DFT results

In3VO6 in Ia-3, temperature: 300 by Boltzmann equation in r²SCAN+U (remark: without scattering by spins) -> directionally averaged κ<sub>L</sub> at 300 K (BTE, r2SCAN+U) 1.92 W/m-K, smallest principal value of the r2SCAN+U lattice thermal conductivity tensor at 300 K 1.92 W/m-K, κ<sub>lat</sub> anisotropy ratio (max/min) at 300 K from BTE calculations using r2SCAN with a Hubbard U correction 1.00
Ca<sub>2</sub>TaMoO<sub>6</sub> in P2<sub>1</sub>/c, No. 14, temperature: 300, grain: 50 by Boltzmann equation in r²SCAN+U (remark: without scattering by spins) -> directionally averaged κ<sub>L</sub> at 300 K (BTE, r2SCAN+U) 6.42 W/m-K, κ<sub>lat</sub> along the lowest-conductivity axis (T = 300 K, BTE, r²SCAN+U) 6.13 W/m-K, κ<sub>lat</sub> anisotropy ratio (max/min) at 300 K from BTE calculations using r2SCAN with a Hubbard U correction 1.10, average κ<sub>lat</sub> (r2SCAN+U, 300 K, grain size 50 nm) 3.7 W/m-K
double perovskite Ba<sub>2</sub>NiMoO<sub>6</sub> in Fm-3m, No. 225, temperature: 300, grain: 50 by Boltzmann equation in r²SCAN+U (remark: without scattering by spins) -> directionally averaged κ<sub>L</sub> at 300 K (BTE, r2SCAN+U) 6.58 W/m-K, κ<sub>lat</sub> along the lowest-conductivity axis (T = 300 K, BTE, r²SCAN+U) 6.58 W/m-K, κ<sub>lat</sub> anisotropy ratio (max/min) at 300 K from BTE calculations using r2SCAN with a Hubbard U correction 1.00, average κ<sub>lat</sub> (r2SCAN+U, 300 K, grain size 50 nm) 3.8 W/m-K
PtVO<sub>4</sub> in Cmmm, No. 65, temperature: 300 by Boltzmann equation in r²SCAN+U (remark: without scattering by spins) -> directionally averaged κ<sub>L</sub> at 300 K (BTE, r2SCAN+U) 47.42 W/m-K, κ<sub>lat</sub> along the lowest-conductivity axis (T = 300 K, BTE, r²SCAN+U) 32.26 W/m-K, κ<sub>lat</sub> anisotropy ratio (max/min) at 300 K from BTE calculations using r2SCAN with a Hubbard U correction 2.33
knebelite (MnFeSiO<sub>4</sub>), temperature: 300 by Boltzmann equation in r²SCAN+U (remark: without scattering by spins) -> directionally averaged κ<sub>L</sub> at 300 K (BTE, r2SCAN+U) 3.59 W/m-K, smallest principal value of the r2SCAN+U lattice thermal conductivity tensor at 300 K 2.22 W/m-K, r2SCAN+U anisotropy ratio (max/min) of the lattice thermal conductivity at 300 K 2.01
Y<sub>2</sub>MnFeO<sub>6</sub> in P2<sub>1</sub>/c, No. 14, temperature: 300, grain: 50 by Boltzmann equation in r²SCAN+U (remark: without scattering by spins) -> directionally averaged κ<sub>L</sub> at 300 K (BTE, r2SCAN+U) 5.84 W/m-K, κ<sub>lat</sub> along the lowest-conductivity axis (T = 300 K, BTE, r²SCAN+U) 5.49 W/m-K, κ<sub>lat</sub> anisotropy ratio (max/min) at 300 K from BTE calculations using r2SCAN with a Hubbard U correction 1.11, average κ<sub>lat</sub> (r2SCAN+U, 300 K, grain size 50 nm) 3.5 W/m-K
MnZrO3 in R-3, temperature: 300 by Boltzmann equation in r²SCAN+U (remark: without scattering by spins) -> directionally averaged κ<sub>L</sub> at 300 K (BTE, r2SCAN+U) 6.44 W/m-K, smallest principal value of the r2SCAN+U lattice thermal conductivity tensor at 300 K 5.76 W/m-K, r2SCAN+U anisotropy ratio (max/min) of the lattice thermal conductivity at 300 K 1.18